DFT results

When the isolated neutral He–Mg diatomic system (lowest-energy spin-unrestricted solution found) is calculated with scalar-relativistic r²SCAN, the expectation value of S² (2 Å apart) is 0.00, the expectation value of S² (2.2 Å apart) is 0.00, the expectation value of S² (2.4 Å apart) is 0.00, the expectation value of S² (2.6 Å apart) is 0.00, the expectation value of S² (2.8 Å apart) is 0.00 and the expectation value of S² (3 Å apart) is 0.00. When the reaction O-H* + Ru(tmm)(CO)3 → O-Ru(CO)3(tmm·H)* (Ru(tmm)(CO)3 = tricarbonyl(trimethylenemethane)ruthenium) at a full inhibitor layer of bis(dimethylamino)dimethylsilane (bound by SiMe2(NMe2)2 + H* → SiC4H12N* + C2H7N; 0.7 per nm²) on methylated a-SiO2 (SiOCH model) with 2.8 Si-CH3 and 1.4 OH per nm² (10 Pa gas pressure, 1.45 nm² cell) is calculated with transition-state theory on r²SCAN+rVV10 (remark: not checked against measurements; one patch of a glass that a learned potential made; the slab may have a lower form; with estimated vibrations), the log10 of the prefactor of the reaction from the adsorbed state in s⁻¹ (250 °C) is 13.1 and the log10 of the rate constant of the reaction from the adsorbed state in s⁻¹ (250 °C) is -4.5. We ran r²SCAN+rVV10 on the reaction [C6H5N]H* + Ru(EtCp)2 → [C6H5N]Ru(EtCp)* + EtCpH (Ru(EtCp)2 = bis(ethylcyclopentadienyl)ruthenium) at a full inhibitor layer of aniline (bound by aniline + OH* → C6H6N* + H2O; 3.9 per nm²), less one molecule per cell, on amorphous Ta2O5 with 4.7 OH per nm² (1.27 nm² cell) (remark: one patch of a glass that a learned potential made; the slab has a lower form) and found that its Bader charge of the reacting N atom at the transition state is -1.33 e, its Bader charge of the reacting H atom at the transition state is 0.34 e, its Bader charge of the reacting Ru atom at the transition state is 0.70 e and its Bader charge of the reacting C atom at the transition state is -0.17 e. When two CsCl-type RuAl(110) crystals separated by 7 atomic planes of rock-salt TiN(111) with Ti termination (bottom-to-top order, 6:10:6 commensurate interface supercell (surface cells per layer), max. strain 1.6%, layer-to-layer twist of close-packed rows 19°, then 19°) is calculated with PBEsol (remark: the same calculation in r2SCAN missed its lab check; an idealized interface), the work of adhesion (between the TiN and the upper RuAl) is 4.82 J/m². When a-Al2O3/a-In3GaZn2O8 interface with a nearby oxygen vacancy (3-coordinated site (all Al) in amorphous Al2O3, 5.2 Å away from interface 2) is calculated with HSE06 (remark: one site in one model; shallow levels aren't counted; the defect moves or rebonds away from this site; a lower structure may be missing), the stable charge across the gap of amorphous In3GaZn2O8 is 2 e. When the reaction C2H5O* + H2 → EtOH + H* at a full inhibitor layer of ethanol (bound by EtOH + OH* → C2H5O* + H2O; 5.9 per nm²) on a-HfO2 slab with 6.7 surface OH per nm² (10 Pa gas pressure, 1.19 nm² cell) is calculated with transition-state theory on HSE06-D3(BJ)//r²SCAN+rVV10 (remark: r2SCAN+rVV10 missed its lab check on layers' densities and losses; one patch of a glass that a learned potential made; the reference surface relaxed to a lower form), the log10 of the net rate per site in s⁻¹, ignoring competing reactions (150 °C) is -11.1, the log10 of the net rate per site in s⁻¹, ignoring competing reactions (250 °C) is -8.0, the log10 of the net rate per site in s⁻¹, ignoring competing reactions (350 °C) is -6.2 and the log10 of the net rate per site in s⁻¹, ignoring competing reactions (450 °C) is -4.9. When SiH(NMe2)3 adsorbed on Si(111), with one CH3 on each top Si atom (coverage 0.87 per nm², intact) is calculated with r²SCAN+rVV10 in VASP (remark: not checked against measurements), the adsorption energy (negative if bound) is -0.50 eV. We ran PBEsol with a finer k-mesh on r²SCAN+rVV10 geometries on the short-circuited CoSi2/o-ZrO2/CoSi2 heterostructure (polar Pca2_1 phase, Co-terminated electrodes, all layers (001)-oriented) (8 cation layers thick, fluorite-type CoSi2 strained to match the film, abrupt interfaces, single domain, polarization relative to cubic fluorite) (remark: the same calculation in r2SCAN+rVV10 missed its lab check; includes any change in the interface's bonding) and found that its change in the electron barrier on polarization switching (pointing away from the electrode minus toward it) is -1.00 eV. When Ag on Ta's site in amorphous Ru50Ta50 (mean over sites) is calculated with PBEsol on r²SCAN geometries (remark: not checked against measurements; a learned potential made the glass; only 2 sites gave a value; sites were chosen for an easy hop of the host's atom), the binding energy to a neighbouring Ta vacancy (positive if they attract) is 0.06 eV and the barrier to hop into a neighbouring Ta vacancy is 0.62 eV. We ran PBEsol ΔSCF on HSE06 geometries on a Ga atom (bonded to 4 O at 1.82 to 1.95 Å; 2.5 Å from the defect's centre; 5.1 Å into the amorphous InGa3Zn2O8 from the interface) at an O vacancy (charge +2; 4.1 Å into the amorphous InGa3Zn2O8 from the interface) in a stack of amorphous HfO2 on amorphous InGa3Zn2O8 (remark: atoms' shifts narrowly missed their lab check; one small model of the interface; includes a wider rearrangement of the stack; atoms move off their sites) and found that its core-level Ga 2p binding-energy shift (relative to the mean line inside the amorphous InGa3Zn2O8 without the defect) is 0.73 eV, its initial-state part of the Ga 2p shift (relative to the mean line inside the amorphous InGa3Zn2O8 without the defect) is 0.83 eV and its final-state (screening) part of the Ga 2p shift (relative to the mean line inside the amorphous InGa3Zn2O8 without the defect) is -0.10 eV. When the WF6/InP(110) adsorption system with a bare substrate (coverage 0.68 × 10¹⁴ cm⁻², molecular state) is calculated with r²SCAN+rVV10, the deformation energy of the surface is 0.29 eV, the deformation energy of the adsorbate is 1.56 eV, the interaction energy of the deformed adsorbate and surface is -2.71 eV and the nonlocal dispersion term of the adsorption energy is -0.36 eV. We ran HISS on a defect pair of a H interstitial and the O vacancy in zinc oxide (total spin moment of 0 μB in the +3 charge state and 1 μB in the +2 charge state, with a metastable structure in the +2 charge state) (remark: one charge is never the lowest (negative U); the pair isn't bound at some charges; such values missed their lab check) and found that its relaxation energy (charge +3, from the geometry of charge +2) is 1.29 eV, its Huang Rhys factor (charge +3, from the geometry of charge +2) is 71, its effective phonon energy (charge +3, along the +3/+2 configuration coordinate) is 16 meV, its effective phonon energy (charge +2, along the +3/+2 configuration coordinate) is 16 meV and its emission width at 0 K (hole capture at charge +2) is 0.44 eV. When gaseous OAc⁻ (singlet, anion of: the neutral radical of the acetato ligand) is calculated with ωB97X-D3(BJ), the zero-point energy is 1.322 eV, the lowest harmonic wavenumber is 51 cm-1 and the highest harmonic wavenumber is 3126 cm-1. When Hf on Si's site in β-Si3N4 [P63/m] (in its lowest form at each charge) is calculated with HSE06 (remark: the supercell may bias an open shell's anisotropy; not checked against measurements), the lowest principal value of the elastic dipole (positive if it expands the crystal) (charge -1, Fermi level at the valence band top) is 12.9 eV, the middle principal value of the elastic dipole (positive if it expands the crystal) (charge -1, Fermi level at the valence band top) is 25.5 eV and the highest principal value of the elastic dipole (positive if it expands the crystal) (charge -1, Fermi level at the valence band top) is 28.2 eV. When the gas-phase dissociative electron attachment e⁻ + SbClBr → SbBr + Cl⁻ is calculated with B2GP-PLYP-D3(BJ)//ωB97X-D3(BJ) (remark: not checked against measurements), the thermochemical threshold energy at 0 K is -0.37 eV. When a surface Ru atom (bonded to 6 Al and 4 Ru, and to N of the adsorbate; 0.3 Å above the adsorbate-free surface's top heavy atom; one of 2 alike) beside intact adsorbed Ti(NMe2)4 on bare (110) face of RuAl (surface concentration Γ = 1.00 nm⁻²) is calculated with r²SCAN ΔSCF on r²SCAN+rVV10 geometries (remark: its lab check passed, but had no case like this), the core-level Ru 3d5/2 binding-energy shift (relative to the substrate's own line) is 0.34 eV, the initial-state part of the Ru 3d5/2 shift (relative to the substrate's own line) is 0.41 eV and the final-state (screening) part of the Ru 3d5/2 shift (relative to the substrate's own line) is -0.07 eV. When the gas-phase reaction Hf(NEtMe)(OMe)3 → Hf(NEtMe)(OMe)2 + OMe is calculated with a collision-limit estimate on ωB97M(2)//PBE0-D3(BJ) (remark: not checked against measurements), the log10 of an upper bound on the high-pressure rate constant in s⁻¹ (200 °C) is -35.0, the log10 of an upper bound on the high-pressure rate constant in s⁻¹ (300 °C) is -25.5 and the log10 of an upper bound on the high-pressure rate constant in s⁻¹ (400 °C) is -18.9. When Hf0.5Zr0.5O2 + 3.12 at.% Cd (cation basis), orthorhombic Pbca, antipolar, with 1.56% of O sites empty to balance the dopant charge (fully relaxed, single Zr16Hf15CdO63 SQS) is calculated with PBEsol (remark: not checked against measurements), the shortest edge of the pseudocubic cell is 5.008 Å, the middle edge of the pseudocubic cell is 5.079 Å and the longest edge of the pseudocubic cell is 5.237 Å. We ran r²SCAN+rVV10 on m-HfO2 (P21/c) with Zr on 50% of cation sites, layered dopant ordering in contiguous cation planes normal to the polar-phase c axis (variable-cell relaxation to zero stress, Hf16Zr16O64 supercell) (remark: not checked against measurements) and found that its Hill bulk modulus is 180 GPa and its Hill shear modulus is 99 GPa. We ran r2SCAN on a Zn atom (bonded to 4 O; 3.98 Å from the defect) at interstitial H (charge -1; as H on metal; nearest metals Zn at 1.6 Å, Zn at 1.8 Å, Ga at 2.8 Å, Ga at 2.9 Å and Ga at 3.1 Å) in amorphous Ga-Zn oxide (Ga:Zn = 1:2) (remark: not checked against measurements; a learned potential made the glass; usually not the lowest form at this charge; without the cell's charged background, about 0.2 eV higher per unit of positive charge; with the core hole its sign may differ) and found that its initial-state Zn 1s binding-energy shift (relative to its element's mean in the defect-free film) is 0.07 eV and its initial-state Zn 1s binding-energy shift (relative to the same atom without the defect) is -0.01 eV. We ran PBE0-D3(BJ) on gaseous ZrCl3(OMe) and found that its dipole moment is 3.45 D, its HOMO energy is -9.17 eV, its computed HOMO-LUMO gap is 7.32 eV, its zero-point energy is 119.1 kJ/mol, its standard entropy at 298 K is 412 J/(mol K) and its harmonic wavenumber of the strongest infrared band is 1213 cm-1. When the gas-phase dissociative electron attachment e⁻ + Rh(EtCp)(CO)2 → Rh(EtCp)(CO)⁻ + CO is calculated with r²SCAN-D4//ωB97X-D3(BJ) (remark: not checked against measurements), the thermochemical threshold energy at 0 K is 0.99 eV. When a 3-layer stack of MoSi2N4 in AbBcBbA CaAbAaC AcCbCcA stacking (stacking sequence read from the bottom up, capital letters denote anions) is calculated with LDA (remark: not checked against measurements), the mean electrostatic potential at layer 2's atoms minus layer 1's (from the bottom) is -125.9 mV and the mean electrostatic potential at layer 3's atoms minus layer 2's (from the bottom) is -4.4 mV. We ran RPBE on Si segregated to the coincidence interface between Mo(110) and Ru(0001) (Γ = 1/1.05 atoms/nm², 15:16 interface supercell, twisted by 24.7°, Ru lattice strained 3% and 0.9%) (remark: the same calculation in r2SCAN missed its lab check; an idealized interface, with no sites tried inside the Ru) and found that its Rice-Wang change in the work of separation per solute atom (negative if embrittling) (solute on the Mo fracture surface) is -0.52 eV. When an O atom (bonded to 2 Ga and 1 Zn at 1.86 to 2.06 Å) in amorphous Ga-Zn-O with Ga:Zn = 2:1 (non-defective cell, melt-quench realization 1) is calculated with r²SCAN with semicore states (remark: such values missed their lab check; a learned potential made the glass), the quadrupole coupling C_Q of ¹⁷O is 5.16 MHz. We ran ωB97M-V//PBE0-D3(BJ) on the gas-phase reaction Rh(dmap)3 + NH3 → Rh(NH2)(dmap)2 + Hdmap (dmap: 1-dimethylamino-2-propoxo) (remark: not checked against measurements) and found that its reaction enthalpy at 298 K is 73.3 kJ/mol, its Gibbs energy of reaction at 298 K and 1 bar is 45 kJ/mol, its Gibbs energy of reaction at 500 K and 1 bar is 28 kJ/mol and its Gibbs energy of reaction at 700 K and 1 bar is 11 kJ/mol. When the reaction [CHO2]* + Hf(NMe2)4 → NMe2* + [CHO2]Hf(NMe2)3* (Hf(NMe2)4 = tetrakis(dimethylamido)hafnium) at a full inhibitor layer of HCOOH (bound by HCOOH → CHO2* + ½ H2; 7.4 per nm²) on clean W(110) (10 Pa gas pressure, 1.48 nm² cell) is calculated with transition-state theory on rev-vdW-DF2//r²SCAN+rVV10 (remark: not checked against measurements; from a constrained structure, not a true saddle; with estimated vibrations), the log10 of the rate constant of the reaction from the adsorbed state in s⁻¹ (250 °C) is -37.7. We ran PBEsol on substitutional Cu on Al sites at the Al3Sc(111)/TiN(111) interface (Ti-terminated TiN) (interfacial solute density of one atom per 0.87 nm², 1:4 surface cells in coincidence at 0°, TiN side strained by -3.4% and -3.4%) (remark: the same calculation in r2SCAN missed its lab check; an idealized interface, with no sites tried inside the TiN; the conductor would break within itself first) and found that its Rice-Wang change in the work of separation per solute atom (negative if embrittling) (solute on the Al3Sc fracture surface) is 0.24 eV. We ran HSE06 on r²SCAN+rVV10 geometries on polar orthorhombic (Pca21) Hf0.5Zr0.5O2 with Y on 6.25% of the cation sites and compensating vacancies on 1.56% of the O sites ((111) film at +1% biaxial strain, one quasi-random Hf15Zr15Y2O63 cell, uniform polarization reversal through the tetragonal structure) (remark: not checked against measurements) and found that its switching barrier is 43.4 meV per formula unit. We ran ωB97X-D3(BJ) on gaseous WO (name: tungsten monoxide) (remark: a ground state's spin is unsure) and found that its Hirshfeld charge on the W atom is 0.27 e, its Hirshfeld charge on the O atom is -0.27 e, its Hirshfeld spin population on the W atom is 2.07 and its Hirshfeld spin population on the O atom is -0.07. When a Zn atom (neighbours O at 1.89, 1.90, 2.02 and 2.02 Å; nearest metal Ga at 2.88 Å; 2.48 Å from the defect) at interstitial H (charge +1; as a hydroxyl; nearest metals Zn at 2.5 Å, Zn at 2.5 Å, In at 2.7 Å, Zn at 2.7 Å and In at 3.0 Å) in non-crystalline In–Ga–Zn oxide with [In]:[Ga]:[Zn] = 2:1:3 is calculated with HSE06 on r²SCAN geometries (remark: such values missed their lab check; a learned potential made the glass), the quadrupole coupling C_Q of ⁶⁷Zn is -24.8 MHz and the field-gradient asymmetry η is 0.27. We ran r²SCAN ΔSCF on an O atom (neighbours In at 2.13 Å (which has 6 O), In at 2.25 Å (5 O), In at 2.28 Å (6 O), In at 2.30 Å (6 O)) in amorphous In-Ga-Zn oxide (In:Ga:Zn = 5:1:3) (defect-free, quenched sample 2) (remark: not checked against measurements; a learned potential made the glass) and found that its core-level O 1s binding-energy shift (relative to its element's mean in the defect-free film) is -0.60 eV.